Computed values

MnVSb2O8 (100) surface (Cmmm), 9.7 Å thick film by DFT (r2SCAN) -> work function φ 5.8 eV
silver arsenide (AgAs2) (P21/c), (110) slab, 11.9 Å thick film by DFT (r2SCAN) -> work function φ 5.1 eV
hafnium iron nickel silicide (HfFeNiSi2) (I-4m2), (100) slab, 5.5 Å thick film by DFT (PBEsol) -> work function φ 4.7 eV
Au-Zn-Ga compound Au5Zn2Ga2 (C2/m), (100) slab, 13.8 Å thick film by DFT (PBEsol) -> work function φ 4.5 eV
Hf-Ti-Mo-Ni compound HfTiMoNi, (110)-oriented film, about 9 Å thick, with iron in place of the outermost nickel by DFT (r2SCAN) (remark: doubtful) -> work function φ 4.6 eV
manganese gallium silicide (Mn2Ga2Si) (P-3m1), (0001) slab, 14.9 Å thick film by DFT (PBEsol) -> work function φ 4.5 eV
Yb-Au-In compound YbAuIn2 (Cmcm), (001) slab, 7.5 Å thick film by MS-PBEl -> work function φ 3.9 eV
MnNi5, (10-10) film, about 7 Å thick ({11-20} on the underlying hexagonal axes), with Co for the outermost Ni by vdW-DF-cx -> work function φ 4.2 eV
Sr4RhAg, (010) film, about 14 Å thick (on the ordered crystal's own axes), with Ca for the outermost Sr by DFT (PBEsol) -> work function φ 2.8 eV
Y2GeAs, (010)-oriented film, around 11 Å in thickness, indices relative to the ordered structure's axes by DFT (r2SCAN) -> work function φ 3.8 eV
BaTiNiAs2, (100) film, about 12 Å thick by DFT (r2SCAN) (remark: doubtful) -> work function φ 3.8 eV
Ag5Cu, (010) film, about 8 Å thick ({11-20} on the underlying hexagonal axes), with Cd for the outermost Ag by DFT (PBEsol) -> work function φ 4.0 eV
Y3PtPd2Sn3 (P-62m), (10-10) surface, 12.9 Å film by hybrid DFT (HSE06) -> work function φ 3.1 eV
Mg2Ga2Al3 (C2/m), (100) surface, 14.2 Å film by hybrid DFT (HSE06) -> work function φ 4.0 eV
Sc-In compound Sc2In3 (P4/m), (100) slab, 10.6 Å thick film by DFT (r2SCAN) -> work function φ 3.8 eV
Mg-Pd-Sn compound Mg2Pd3Sn (P-3m1), (11-20) slab, 11.3 Å thick film by r2SCAN+D3(BJ) -> work function φ 4.3 eV
Zr-Au-Zn compound ZrAuZn2 (Fm-3m), (110) slab, 6.7 Å thick film by TM -> work function φ 4.3 eV
Ta-Rh compound TaRh (Pmma), (100) slab, 13.6 Å thick film by r2SCAN+rVV10 -> work function φ 4.5 eV
scandium aluminum germanide (Sc2Al3Ge2) (C2/m), (100) slab, 14.4 Å thick film by DFT (PBEsol) -> work function φ 4.0 eV
Au-Ag compound Au5Ag (Cmmm), (100) slab, 12.4 Å thick film by DFT (r2SCAN) -> work function φ 4.9 eV
Mo-Pt compound Mo5Pt4 (I4/mmm), (110) slab, 5.9 Å thick film by DFT (PBEsol) -> work function φ 4.5 eV
scandium titanium nitride (ScTiN) (Pnma), (100) slab, 10.6 Å thick film by DFT (r2SCAN) (remark: doubtful: the cells may differ in a second way, such as a distortion that only some of them made, so their differences needn't come from the stated change) -> work function φ 3.3 eV
MnFeGa (I4mm), (110) surface, 3.7 Å film by DFT (PBEsol) -> work function φ 4.6 eV
Ca-Zn-Ga compound Ca2ZnGa6 (C2/m), (110) slab, 5.0 Å thick film by hybrid DFT (HSE06) -> work function φ 2.8 eV